Computed values

formula & space group & theory & remark & B/G & longitudinal speed of sound [km/s] & S-wave velocity VS [km/s] & average acoustic velocity [km/s] & Debye temp. [K] & minimum lattice contribution to the thermal conductivity [W m-1 K-1] \\
\hline
CsLuCdTe₃ & Cmcm, #63 & r²SCAN+rVV10 & - & 1.49 & 2.65 & 1.58 & 1.75 & 158 & 0.30 \\
Sc₈CO₃S₃ & R3̄m, #166 & r²SCAN & metallic, and in good metals electrons carry most of the heat & 1.47 & 7.87 & 4.70 & 5.20 & 630 & 1.6 \\
BaCuTe₂O₇ & Ama2, #40 & r²SCAN & - & 1.82 & 5.07 & 2.85 & 3.18 & 392 & 1.0 \\
BaLaON & R3m & r²SCAN & - & 4.88 & 4.32 & 1.73 & 1.96 & 216 & 0.59 \\
K₂GdF₅ & Pnma, #62 & r²SCAN & - & 1.83 & 4.03 & 2.26 & 2.52 & 296 & 0.74 \\
C₂₀H₃₆N₄O₁₀ & P1̄, #2 & r²SCAN+rVV10 & - & 2.25 & 4.68 & 2.48 & 2.77 & 408 & 1.3 \\
La₅Au₄Zn & P4/mmm, #123 & r²SCAN & metallic, and in good metals electrons carry most of the heat & 3.06 & 3.13 & 1.50 & 1.68 & 167 & 0.38 \\
RbNa₃Li₁₂Si₄O₁₆ & I4/m, #87 & r²SCAN & - & 1.83 & 7.01 & 3.95 & 4.39 & 601 & 1.8 \\
Tl2CaBr4 & Pbam & r²SCAN+rVV10 & - & 2.41 & 2.43 & 1.25 & 1.40 & 129 & 0.26 \\
La₄BiTe₃ & I4/mmm, #139 & r²SCAN+rVV10 & metallic, and in good metals electrons carry most of the heat & 2.08 & 3.73 & 2.02 & 2.26 & 207 & 0.41 \\
La₂CuGaSe₅ & Cmc2₁, #36 & r²SCAN+rVV10 & - & 1.82 & 3.99 & 2.25 & 2.50 & 257 & 0.56 \\
BaTeO₃ & P2₁/m, #11 & r²SCAN & - & 2.07 & 3.78 & 2.05 & 2.28 & 256 & 0.62 \\